Computed values

CdSbS2Br(010) slab (C2/m), slab thickness = 5.9 Å by WC (remark: doubtful: it includes the strain energy of another functional's geometry) -> surface formation energy 0.58 J/m²
TaW(010) slab (Cmmm), slab thickness = 11.5 Å by PBE -> WF 4.76 eV
Mg2AgZn(110) slab (Fm-3m), slab thickness = 9.4 Å by PBE -> surface formation energy 0.73 J/m²
Na3AsS4(001) slab (I-43m), slab thickness = 14.0 Å by PBEsol -> calculated minimum direct band gap 1.629 eV
rhombohedral LiNbO3(11-20) slab (R3c), slab thickness = 5.2 Å by SevenNet-0+D3(BJ) (machine-learned potential) -> surface formation energy 1.13 J/m²
Pb4SnS2Se3 (C2/m), neutral missing Pb atom (site 2 of 2), 30-atom supercell, referenced to the pure elements by PBE -> formation energy 1.80 eV
Sr4MgZnN4(100) slab (Cmmm), slab thickness = 10.8 Å by r2SCAN -> CBM depth below vacuum 2.65 eV
anatase-type SnO2 (I41/amd) by HSE06@PBE -> calculated energy gap 3.25 eV [measured: SnO2 (rutile, P42/mnm): band gap 3.54 eV (298 K, direct)]
SnGe2O6(001) slab (C2/c), slab thickness = 5.3 Å by PBE -> ionization potential 6.86 eV
LiF2H (R-3m), S-for-F substitution, 1 out of 16 by HSE06 (remark: doubtful: the run may have ended in a false, metastable or unconverged electronic or spin state) -> calculated largest E_g near the Fermi energy 5.344 eV, calculated electronic gap between occupied and empty levels 0.000 eV, largest local magnetic moment (spin contribution) 0.562 μ_B
ZnCl2 (I-42d), (110) surface, 10.3 Å film by PBE -> CBM depth below vacuum 4.09 eV
Na2HF(110) slab (P4/mmm), slab thickness = 4.7 Å by HSE06@PBE -> CBM depth below vacuum 0.71 eV
AlBP2(100) slab (C2/m), slab thickness = 17.7 Å by PBEsol -> DOS within ~0.2 eV of E_F 0.160 states/eV per atom
TaMoSe4 (P-6m2), Fe-for-Ta substitution, 1 out of 4 by rev-vdW-DF2 (remark: doubtful) -> lattice constant a 3.344 Å, unit-cell parameter c 12.89 Å, ⟨d_NN⟩ (dopant site, 6-fold coordination) 2.471 Å, relative change in volume per atom -2.261 %
corundum-type In2O3(0001) slab, slab thickness = 4.9 Å by PBEsol -> CBM depth below vacuum 4.41 eV [measured: In2O3 (Ia-3): electron affinity 4.5 eV]
Ru2Sb2TeS(001) slab (P21), slab thickness = 18.0 Å by PBE -> avg. NN distance r_NN 2.481 Å, z_max − z_min of the slab's atomic positions 16.98 Å, separation of the closest pair of atoms 2.243 Å
Ga4AlP2As3(100) slab (I-4m2), slab thickness = 3.9 Å by PBEsol -> surface formation energy 0.63 J/m²
FeS (P4/nmm), neutral missing S atom, Fe-rich case, periodic cell with 32 atoms by PBE+D3(BJ) -> formation energy 3.02 eV
Ga4AlAs5(100) slab (I-4), slab thickness = 18.2 Å by PBEsol -> ionization potential 4.33 eV
TaW6Mo (R-3m) by BLYP -> DOS within ~0.4 eV of E_F 0.425 states/eV per atom
TiMoCoAu(110) slab (P4mm), slab thickness = 4.5 Å by PBE -> calculated energy gap 0.00 eV
wurtzite SiGe (P63mc), S substituting for Ge, 1 in 18 by optB88-vdW (remark: doubtful: it includes the strain energy of another functional's geometry) -> substitutional energy 1.12 eV
Hf2TiN3 (Immm), (001) surface, 9.4 Å film by PBEsol -> surface formation energy 3.11 J/m²
SnSi4C3Ge2 (P3m1) by PBEsol -> lattice constant a 3.468 Å, unit-cell parameter c 14.71 Å, density 4.468 g/cm³, avg. NN distance r_NN 2.013 Å, separation of the closest pair of atoms 1.873 Å
HfSnO4(110) slab (I41/amd), slab thickness = 9.6 Å by PBE0@PBE -> CBM depth below vacuum 4.54 eV
EuB6 (Pm-3m), neutral B interstitial, simulation box of 28 atoms by PBEsol -> greatest distance moved by any host atom 0.775 Å
Si4GeSn3 (Pmm2) by PBE -> lattice constant a 4.208 Å, cell length b 8.312 Å, unit-cell parameter c 5.982 Å, density 4.295 g/cm³, avg. NN distance r_NN 2.508 Å, average nearest-neighbor distance around Ge (CN = 4) 2.562 Å
AsSbSTe2 (C2/m) by PBE+D3(BJ) -> density 5.980 g/cm³, avg. NN distance r_NN 2.687 Å, lattice constant a 19.16 Å, cell length b 4.048 Å, unit-cell parameter c 6.986 Å, lattice parameter β (conventional cell) 97.19 °
HfNbIr2O8 (C2/m) by PBE -> lattice constant a 9.372 Å, cell length b 6.395 Å, unit-cell parameter c 4.687 Å, lattice parameter β (conventional cell) 90.06 °
θ-Al2O3 (C2/m), (100) surface, 22.9 Å film by HSE06@PBE -> CBM depth below vacuum 1.99 eV [measured: Al2O3 (amorphous): electron affinity 3 eV]
cubic SrTiO3 (Pm-3m), N substituting for O, 1 in 24 by r2SCAN+D3(BJ)-ATM -> M_tot per cell 1 μ_B, largest local magnetic moment (spin contribution) 0.545 μ_B
C49 ZrSi2(001) slab, slab thickness = 3.7 Å by PBEsol -> WF 4.18 eV [measured: ZrSi2 (Cmcm): work function 3.95 eV]